{"formula": "Bi at the Σ5 (210)[001] symmetric tilt grain boundary in fcc Al", "case": "most stable site, one solute atom per 0.89 nm²", "xc": "DFT (r2SCAN)", "smallest Bi-Al spacing around the Bi solute [Å]": 3.03, "bismuth solute atomic volume from Voronoi analysis [Å3]": 21.7}